DFT results

When an O atom (bonded to H and C; donating an H bond to O) of intact adsorbed HCOOH on adsorbate-free wurtzite-type ZnO(10-10) (coverage 0.75 per nm²) is calculated with r2SCAN+rVV10 (remark: at best metastable, as a reacted form is lower), the d(O–H) is 0.98 Å, the d(O–C) is 1.46 Å, the H···acceptor distance of the hydrogen bond donated to O is 2.18 Å and the vertical offset Δz from the highest non-H atom of the pre-adsorption surface is 1.7 Å.

When a surface O atom (bonded to H and 2 Hf; donating an H bond to S; 0.1 Å above the adsorbate-free surface's top heavy atom) beside reacted MeSH (split into CH3S (on Hf) and H (on O)) on clean monoclinic HfO2(-111) surface (coverage 0.76 per nm²) is calculated with r2SCAN+rVV10 (remark: other products may be lower), the d(O–H) is 0.97 Å, the shortest O–Hf bond is 2.13 Å, the largest bonded O–Hf distance is 2.17 Å and the H···acceptor distance of the hydrogen bond donated to S is 2.45 Å.

When an O atom (in HORu; bonded to H and Ru; accepting an H bond from O) of the adsorbed product of the step O-Ru(EtCp)* + H2O + H2O → O-Ru(OH)* + EtCpH + H2O (earlier: Ru(EtCp)(dmpd) binds at O-H and loses dmpd as Hdmpd; dmpd = 2,4-dimethylpentadienyl) on hydroxylated α-cristobalite SiO2(101) (single silanols, 4.9 OH/nm²) (coverage 0.61 per nm²) is calculated with r2SCAN+rVV10 (remark: the product may have lower forms), the d(O–H) is 0.96 Å, the d(O–Ru) is 1.95 Å, the hydrogen-bond distance to the H of the donor O–H group is 1.66 Å and the vertical offset Δz from the highest non-H atom of the pre-adsorption surface is 1.6 Å.

We ran r2SCAN+rVV10 on a surface O atom (bonded to H and Ti, and to Ti of the adsorbate; 0.3 Å above the adsorbate-free surface's top heavy atom) beside the adsorbed product of the step O-H* + TiBr4 → O-TiBr3* + HBr on hydroxylated anatase TiO2(001) surface (4.7 terminal OH/nm²) (coverage 0.78 per nm²) (remark: the real surface's full reconstruction is left out; the product may have lower forms) and found that its d(O–H) is 0.97 Å, its d(O–Ti) is 1.93 Å and its O(surface)-Ti(adsorbate) bond distance is 2.09 Å.